{"formula": "YTi₂N₃", "sg": "I4/mmm, no. 139", "case": "at 6 GPa", "xc": "PBEsol+DMFT", "largest lasting moment of a d shell in the paramagnet [μB]": 0.122, "largest instantaneous moment of a d shell [μB]": 1.417, "mass enhancement of the quasiparticles": 1.202}
{"formula": "BaFeRhP₂", "sg": "I4̄m2, no. 119", "case": "+1% uniaxial strain along [001]", "xc": "PBEsol+DMFT", "largest lasting moment of a d shell in the paramagnet [μB]": 0.172, "largest instantaneous moment of a d shell [μB]": 1.752, "mass enhancement of the quasiparticles": 1.207}
{"formula": "Ni₄LiCu", "sg": "P2/m, no. 10", "xc": "PBEsol+DMFT", "largest lasting moment of a d shell in the paramagnet [μB]": 0.293, "largest instantaneous moment of a d shell [μB]": 1.016, "mass enhancement of the quasiparticles": 2.184}
{"formula": "Hf₂NbAl", "sg": "P4/mmm, no. 123", "xc": "PBEsol+DMFT", "largest lasting moment of a d shell in the paramagnet [μB]": 0.310, "largest instantaneous moment of a d shell [μB]": 1.741, "mass enhancement of the quasiparticles": 1.131}
{"formula": "V₄GePN₂", "sg": "P6̄m2, no. 187", "xc": "PBEsol+DMFT", "largest lasting moment of a d shell in the paramagnet [μB]": 0.288, "largest instantaneous moment of a d shell [μB]": 1.843, "mass enhancement of the quasiparticles": 1.318}
{"formula": "ScNi₄Au", "sg": "F4̄3m, no. 216", "xc": "PBEsol+DMFT", "largest lasting moment of a d shell in the paramagnet [μB]": 0.175, "largest instantaneous moment of a d shell [μB]": 1.011, "mass enhancement of the quasiparticles": 1.701}
{"formula": "TiAg₂Au", "sg": "I4/mmm, no. 139", "xc": "PBEsol+DMFT", "largest lasting moment of a d shell in the paramagnet [μB]": 0.701, "largest instantaneous moment of a d shell [μB]": 1.792, "mass enhancement of the quasiparticles": 1.590}
{"formula": "LaNiSb2", "sg": "P4/nmm", "case": "+0.5% biaxial strain in the (110) plane", "xc": "PBEsol+DMFT", "largest lasting moment of a d shell in the paramagnet [μB]": 0.074, "largest instantaneous moment of a d shell [μB]": 0.956, "mass enhancement of the quasiparticles": 1.202}
{"formula": "NiCN2", "sg": "Cmcm", "xc": "PBEsol+DMFT", "largest lasting moment of a d shell in the paramagnet [μB]": 1.699, "largest instantaneous moment of a d shell [μB]": 1.789}
{"formula": "antiperovskite Cr₃PtN", "xc": "PBEsol+DMFT", "remark": "not the ground state", "largest lasting moment of a d shell in the paramagnet [μB]": 0.903, "largest instantaneous moment of a d shell [μB]": 2.244, "mass enhancement of the quasiparticles": 1.945}
{"formula": "chromium diselenide (CrSe₂)", "sg": "R3̄m, no. 166", "xc": "PBEsol+DMFT", "largest lasting moment of a d shell in the paramagnet [μB]": 2.710, "largest instantaneous moment of a d shell [μB]": 3.075}
{"formula": "ScTiFeRe₃", "sg": "R3m, no. 160", "xc": "PBEsol+DMFT", "largest lasting moment of a d shell in the paramagnet [μB]": 1.326, "largest instantaneous moment of a d shell [μB]": 2.139, "mass enhancement of the quasiparticles": 1.853}
{"formula": "diiron carbide (Fe₂C)", "sg": "I4/mcm, no. 140", "xc": "PBEsol+DMFT", "largest lasting moment of a d shell in the paramagnet [μB]": 0.966, "largest instantaneous moment of a d shell [μB]": 1.998, "mass enhancement of the quasiparticles": 2.427}
{"formula": "AuNi2Zn", "sg": "I-4m2", "case": "on the lattice of AuCu2Zn", "xc": "PBEsol+DMFT", "largest lasting moment of a d shell in the paramagnet [μB]": 0.347, "largest instantaneous moment of a d shell [μB]": 0.988, "mass enhancement of the quasiparticles": 2.153}
{"formula": "Nb₃MoS₅Se₃", "sg": "P3m1, no. 156", "xc": "PBEsol+DMFT", "largest lasting moment of a d shell in the paramagnet [μB]": 0.244, "largest instantaneous moment of a d shell [μB]": 1.755, "mass enhancement of the quasiparticles": 1.159}
{"formula": "VIrGe", "sg": "F4̄3m, no. 216", "xc": "PBEsol+DMFT", "largest lasting moment of a d shell in the paramagnet [μB]": 0.000, "largest instantaneous moment of a d shell [μB]": 1.802}
{"formula": "Au2AgNiIn2", "sg": "C2", "case": "+1% biaxial strain in the (010) plane", "xc": "PBEsol+DMFT", "largest lasting moment of a d shell in the paramagnet [μB]": 0.142, "largest instantaneous moment of a d shell [μB]": 0.988, "mass enhancement of the quasiparticles": 1.342}
{"formula": "TaNb₂MoP₄", "sg": "P3m1, no. 156", "xc": "PBEsol+DMFT", "largest lasting moment of a d shell in the paramagnet [μB]": 0.083, "largest instantaneous moment of a d shell [μB]": 1.738, "mass enhancement of the quasiparticles": 1.074}
{"formula": "RbMoTeO₆", "sg": "P312, no. 149", "case": "-0.5% uniaxial strain along [0001]", "xc": "PBEsol+DMFT", "largest lasting moment of a d shell in the paramagnet [μB]": 0.374, "largest instantaneous moment of a d shell [μB]": 1.594, "mass enhancement of the quasiparticles": 1.583}
{"formula": "Cu₂Ga₂S₅", "sg": "P3̄m1, no. 164", "xc": "PBEsol+DMFT", "largest lasting moment of a d shell in the paramagnet [μB]": 0.024, "largest instantaneous moment of a d shell [μB]": 0.380, "mass enhancement of the quasiparticles": 1.004}
{"formula": "Mn3GaN", "sg": "P4/mmm", "xc": "PBEsol+DMFT", "remark": "not the ground state", "largest lasting moment of a d shell in the paramagnet [μB]": 1.323, "largest instantaneous moment of a d shell [μB]": 2.349, "mass enhancement of the quasiparticles": 3.268}
{"formula": "ReMn2Ga", "sg": "Fm-3m", "xc": "PBEsol+DMFT", "largest lasting moment of a d shell in the paramagnet [μB]": 0.283, "largest instantaneous moment of a d shell [μB]": 1.968, "mass enhancement of the quasiparticles": 1.394}
{"formula": "Ni₇Al", "sg": "I4/mmm, no. 139", "xc": "PBEsol+DMFT", "largest lasting moment of a d shell in the paramagnet [μB]": 0.280, "largest instantaneous moment of a d shell [μB]": 1.041, "mass enhancement of the quasiparticles": 1.965}
{"formula": "MoSi2-type Zr₂Pd", "sg": "I4/mmm, no. 139", "case": "+3% shear strain between [110] and [001]", "xc": "PBEsol+DMFT", "largest lasting moment of a d shell in the paramagnet [μB]": 0.023, "largest instantaneous moment of a d shell [μB]": 0.796, "mass enhancement of the quasiparticles": 1.010}
{"formula": "CoPt₃", "sg": "Pm3̄m, no. 221", "xc": "PBEsol+DMFT", "largest lasting moment of a d shell in the paramagnet [μB]": 1.759, "largest instantaneous moment of a d shell [μB]": 1.986}
{"formula": "LaNi₂Ga₂", "sg": "I4/mmm, no. 139", "case": "on the lattice of LaAg2Ga2", "xc": "PBEsol+DMFT", "largest lasting moment of a d shell in the paramagnet [μB]": 0.100, "largest instantaneous moment of a d shell [μB]": 1.011, "mass enhancement of the quasiparticles": 1.222}
{"formula": "Ti2RhSi2", "sg": "P4/mbm", "xc": "PBEsol+DMFT", "largest lasting moment of a d shell in the paramagnet [μB]": 0.126, "largest instantaneous moment of a d shell [μB]": 1.626, "mass enhancement of the quasiparticles": 1.160}
{"formula": "Zr₃Mo₂", "sg": "R3̄m, no. 166", "case": "on the lattice of Ti3Mo2", "xc": "PBEsol+DMFT", "largest lasting moment of a d shell in the paramagnet [μB]": 0.103, "largest instantaneous moment of a d shell [μB]": 1.725, "mass enhancement of the quasiparticles": 1.050}
{"formula": "VSn₂S₃Se₃", "sg": "R3, no. 146", "case": "-1.2% biaxial strain in the (0001) plane", "xc": "PBEsol+DMFT", "largest lasting moment of a d shell in the paramagnet [μB]": 0.423, "largest instantaneous moment of a d shell [μB]": 1.835, "mass enhancement of the quasiparticles": 1.295}
{"formula": "YNi₂Si₂", "sg": "I4/mmm, no. 139", "case": "-2% biaxial strain in the (110) plane", "xc": "PBEsol+DMFT", "largest lasting moment of a d shell in the paramagnet [μB]": 0.075, "largest instantaneous moment of a d shell [μB]": 0.980, "mass enhancement of the quasiparticles": 1.160}
{"formula": "Fe5Co", "sg": "P-62m", "xc": "PBEsol+DMFT", "largest lasting moment of a d shell in the paramagnet [μB]": 0.395, "largest instantaneous moment of a d shell [μB]": 1.872, "mass enhancement of the quasiparticles": 1.579}
{"formula": "HfZrVNi", "sg": "P4mm, no. 99", "xc": "PBEsol+DMFT", "largest lasting moment of a d shell in the paramagnet [μB]": 1.541, "largest instantaneous moment of a d shell [μB]": 2.355, "mass enhancement of the quasiparticles": 2.295}